DFT results

Hf$_2$FeIr$_3$ (space group No. 65), under uniaxial strain of +1.5% in the [001] direction, other dimensions fixed by DFT (LDA) => magnetic moment 0.29 μB/atom
CsMnF$_6$ (space group No. 166) by MS2 => magnetic moment 0.25 μB/atom
CoPt4Zn (space group P4/mmm) by PBEsol+SOC => magnetic moment 0.42 μB/atom
ordered Mg$_{0.5}$Zn$_{0.5}$VO$_3$ (space group No. 38), spin-parallel state by r²SCAN0 => magnetic moment 0.20 μB/atom
BaFeIrO$_6$ (space group No. 149), at a pressure of 1.5 GPa by DFT-HSE06 (remark: doubtful) => magnetic moment 0.11 μB/atom
CoPdAu$_2$In (space group No. 156), under uniaxial strain of +2% in the [0001] direction, other dimensions fixed by DFT-HSE06 => magnetic moment 0.00 μB/atom
Zn$_2$CrS$_4$ (space group No. 42) by rev-vdW-DF2 => magnetic moment 0.29 μB/atom
Mg$_4$MnCd$_3$S$_4$Te$_4$ (space group No. 8), under uniaxial strain of +4.5% in the [010] direction, other dimensions fixed by TASK => magnetic moment 0.31 μB/atom